r²SCAN+rVV10 run on NiCo₂FeSe₈ (nickel cobalt iron selenide) [P1̄] finished: energy of formation = -0.34 eV/atom